First-principles data

## TlLi3 (Fm-3m)
r2SCAN results
elastic constant C44: 27.35 GPa
Poisson's ratio from the Hill-averaged bulk and shear moduli: 0.256

## VAs (I41md)
r2SCAN results
elastic constant C44: 97.89 GPa
Poisson's ratio from the Hill-averaged bulk and shear moduli: 0.257
longitudinal wave velocity of the polycrystalline aggregate: 6.385 km/s
polycrystalline shear wave velocity: 3.652 km/s
Debye temperature from elastic constants: 490.1 K

## Y2CrAlO6 (P4/mmm)
CHGNet 0.3.0 (machine-learned potential) results
remark: not the ground state
elastic constant C44: 89.48 GPa
Poisson's ratio from the Hill-averaged bulk and shear moduli: 0.303
longitudinal wave velocity of the polycrystalline aggregate: 7.920 km/s
polycrystalline shear wave velocity: 4.212 km/s
Debye temperature from elastic constants: 632.8 K

## Cd2Hg2STe3 (P3m1)
PBEsol results
elastic constant C44: 11.25 GPa
Poisson's ratio from the Hill-averaged bulk and shear moduli: 0.366
longitudinal wave velocity of the polycrystalline aggregate: 3.002 km/s
polycrystalline shear wave velocity: 1.382 km/s
Debye temperature from elastic constants: 146.1 K

## Co3RhC (Pm-3m)
PBEsol results
elastic constant C44: 71.42 GPa
largest local magnetic moment (spin contribution): 1.252 Bohr magnetons
Poisson's ratio from the Hill-averaged bulk and shear moduli: 0.314
longitudinal wave velocity of the polycrystalline aggregate: 5.922 km/s
polycrystalline shear wave velocity: 3.086 km/s
Debye temperature from elastic constants: 471.6 K

## IrMn3 (I4/mmm)
PET-OMat-S (machine-learned potential) results
elastic constant C44: 159.2 GPa
Poisson's ratio from the Hill-averaged bulk and shear moduli: 0.208
longitudinal wave velocity of the polycrystalline aggregate: 4.873 km/s
polycrystalline shear wave velocity: 2.958 km/s
Debye temperature from elastic constants: 417.8 K

## Cu2Ge (Fm-3m)
LDA results
elastic constant C44: 31.83 GPa
Poisson's ratio from the Hill-averaged bulk and shear moduli: 0.422
longitudinal wave velocity of the polycrystalline aggregate: 4.508 km/s
polycrystalline shear wave velocity: 1.652 km/s
Debye temperature from elastic constants: 231.0 K

## Na2TiN2 (P-3m1), on the lattice of Cu2TiN2
HISS results
remark: doubtful: the result may have an error that comes from the set-up or the analysis
elastic constant C44: 64.35 GPa

## Ti2MnIr2PdGa2 (P-4m2)
PET-OMat-S (machine-learned potential) results
elastic constant C44: 104.1 GPa
Poisson's ratio from the Hill-averaged bulk and shear moduli: 0.334
longitudinal wave velocity of the polycrystalline aggregate: 5.023 km/s
polycrystalline shear wave velocity: 2.510 km/s
Debye temperature from elastic constants: 346.0 K

## ZrSc2Cd (P4/mmm)
SevenNet-l3i5 (machine-learned potential) results
elastic constant C44: 30.81 GPa
Poisson's ratio from the Hill-averaged bulk and shear moduli: 0.331
longitudinal wave velocity of the polycrystalline aggregate: 3.831 km/s
polycrystalline shear wave velocity: 1.927 km/s
Debye temperature from elastic constants: 224.8 K

## MoBiF6 (R-3)
MACE-MPA-0 (machine-learned potential) results
elastic constant C44: 25.98 GPa
Poisson's ratio from the Hill-averaged bulk and shear moduli: 0.076
longitudinal wave velocity of the polycrystalline aggregate: 2.512 km/s
polycrystalline shear wave velocity: 1.702 km/s
Debye temperature from elastic constants: 210.8 K

## PdYAs2 (P4/nmm)
PET-OMat-S (machine-learned potential) results
elastic constant C44: 50.65 GPa
Poisson's ratio from the Hill-averaged bulk and shear moduli: 0.295
longitudinal wave velocity of the polycrystalline aggregate: 4.396 km/s
polycrystalline shear wave velocity: 2.372 km/s
Debye temperature from elastic constants: 291.6 K